[r2SCAN+rVV10] MgCp2 adsorbed on bare RuAl(110), molecularly adsorbed at 1.00 per nm² (remark: partly dissociated, with a bond stretched by over 18%; at best metastable, as a reacted form is lower in r2SCAN+rVV10): surface distortion energy = 0.51 eV, deformation energy of the adsorbate = 3.56 eV, E_int between the deformed adsorbate and surface = -5.96 eV, ΔEc,nl on adsorption (nonlocal dispersion term) = -0.83 eV